PBE run on (100)-oriented GeSi3Ti2 surface (space group C2, no. 5), 8.5 Å thick layer finished: mean distance to the nearest neighbour = 2.556 Å, distance between the film's outermost nuclei = 6.575 Å, shortest distance between two atoms = 2.507 Å
PBEsol run on NbSb2Ta (space group P1, no. 1), point defect Ti_{Ta} (site 3 of 4), 25% Ti-doped finished: lattice constant a = 6.611 Å, lattice constant b = 7.384 Å, lattice constant c = 8.240 Å, mean distance from the doped site to its 6 nearest neighbours = 2.753 Å, change in volume per atom = -0.166 %
r2SCAN+D3(BJ) run on Mo2Se7TeW2 (space group Cm, no. 8), point defect As_{Te}, 1 of 4 replaced finished: lattice constant a = 26.86 Å, lattice constant b = 3.326 Å, lattice constant c = 5.758 Å, mean distance from the doped site to its 3 nearest neighbours = 2.544 Å, change in volume per atom = -1.006 %
PBEsol run on (11-20)-oriented SeTe4Zn5 surface (space group R3m, no. 160), 8.5 Å thick layer finished: electron affinity = 3.51 eV
PBE run on orthorhombic CuO2Sr finished: density of states within about 0.2 eV of the Fermi level = 0.176 states/eV per atom
PBEsol run on Pd2AgSn2 (space group P3m1), (11-20) surface, 6.7 Å film finished: work function = 4.51 eV
PBE run on NbTi3Si4 (space group Pmmm), neutral Nb vacancy, 32-atom cell finished: mean outward shift of the defect site's first shell of neighbours = -0.069 Å, largest shift of a host atom = 0.101 Å
HSE06@PBE run on (111)-oriented H2Sr surface (space group Fm-3m, no. 225), 10.2 Å thick layer finished: electron affinity = 2.19 eV
RPBE run on WMoSi4 (space group C2/m) finished: density of states within about 0.2 eV of the Fermi level = 0.082 states/eV per atom
PBE run on PtSi4TiZr2 (space group Pm, no. 6), point defect Zn_{Si} (next to 2 Si, 2 Ti and 3 Zr), 12.5% Zn-doped finished: density of states within about 0.4 eV of the Fermi level = 0.484 states/eV per atom
PET-MAD-S 1.6 (machine-learned potential) run on RuRhAl (space group I4mm), neutral Ru vacancy, 27-atom cell, from the pure elements finished: formation energy = 0.86 eV
PBEsol run on InN2Sc, thin film exposing the (110) face, thickness ≈ 9 Å, indexed as {100} in the underlying cubic cell, Ga substituted for the outermost Sc finished: mean distance to the nearest neighbour = 2.184 Å, height between the outermost atoms = 6.939 Å, distance from a replaced site to the nearest atom of the rest of the film = 2.025 Å
PBE run on NbP (space group I4_1md, no. 109) (remark: doubtful) finished: computed gap between filled and empty levels = 0.055 eV
MACE-MPA-0 (machine-learned potential) run on NiPtTe2 (space group R3m, no. 160), point defect Te_{Pt}×, 28-atom cell, chemical potentials of the pure elements (remark: doubtful: it includes the strain energy of another functional's geometry) finished: formation energy = 1.22 eV
PET-OMat-S (machine-learned potential) run on (010)-oriented CoMnP2 surface (space group Pmn2_1, no. 31), 5.1 Å thick layer finished: surface energy = 2.19 J/m2
PET-MAD-S 1.6 (machine-learned potential) run on CaCu2Sb2Sr (space group P-3m1, no. 164) finished: formation energy = -0.82 eV/atom
WC run on Ti2SnO6 (space group C222) (remark: doubtful) finished: hole mass (harmonic mean over directions) = 2.671 m_e
PBE run on InGaAl3P2As3 (space group Cm) finished: formation energy = -0.44 eV/atom
PBE run on C2TaTi (space group R-3m, no. 166), point defect W_{Ta}, 1 of 8 replaced (remark: doubtful: it includes the strain energy of another functional's geometry) finished: substitution energy = 1.55 eV
LDA run on (10-10)-oriented wurtzite InP surface, 3.6 Å thick layer finished: ionization energy = 5.44 eV; vs measured: InP (F-43m): ionisation energy 5.7 eV (photoemission threshold)
LDA run on GeO8SiSn2 (space group C2/m, no. 12) finished: mean distance from Sn to its 6 nearest neighbours = 2.020 Å
PBEsol run on Cs3K (space group Fm-3m, no. 225) finished: density of states within about 0.4 eV of the Fermi level = 1.070 states/eV per atom, energy of mixing from Cs and K in the Im-3m structure = 2.560 meV/atom
PBEsol run on AsIn5P4 (space group R3m, no. 160), point defect S_{P} (site 1 of 4), 1 of 16 replaced finished: lattice constant a = 4.206 Å, mean distance from the doped site to its 4 nearest neighbours = 2.643 Å, change in volume per atom = 0.873 %
optB88-vdW run on Cd2SSe (space group R-3m, no. 166), point defect I_{Se}, 1 of 7 replaced finished: density of states within about 0.4 eV of the Fermi level = 0.078 states/eV per atom
PBEsol run on (001)-oriented NaCl-type SbSc surface, 14.7 Å thick layer finished: computed band gap = 0.00 eV
PBE run on GeO6Si2 (space group C2, no. 5), point defect B_{Si}, 12.5% B-doped finished: net spin moment of the cell = 1 μB, largest spin moment on one atom = 0.257 μB
PBE run on (11-20)-oriented BrCu2P surface (space group R3m, no. 160), 5.5 Å thick layer (remark: doubtful: the cells may differ in a second way, such as a distortion that only some of them made, so their differences needn't come from the stated change) finished: density of states within about 0.2 eV of the Fermi level = 0.289 states/eV per atom
r2SCAN+rVV10 run on Al8CoCuRu2 (space group P4/mmm, no. 123), point defect Fe_{Ru} (next to 8 Al and 2 Co), 1 of 8 replaced finished: substitution energy = 1.11 eV
r2SCAN run on AlN2Sc (space group R3m, no. 160), point defect Va_{Sc}×, 28-atom cell, chemical potentials of the pure elements finished: formation energy = 9.31 eV
PBEsol run on Ge2Sb2Te5 (space group Cm, no. 8), point defect Va_{Te}× (site 3 of 5), 36-atom cell, chemical potentials of the pure elements (remark: doubtful: it includes the strain energy of another functional's geometry) finished: formation energy = 1.40 eV
PBE+D3(BJ) run on α-Cl3Ti (space group R-3, no. 148), freestanding sheet, 1-layer-thick film finished: work function = 5.21 eV
r2SCAN+SOC run on CNNb2 (space group R-3m, no. 166), point defect Va_{N}×, 28-site supercell finished: density of states within about 0.4 eV of the Fermi level = 0.312 states/eV per atom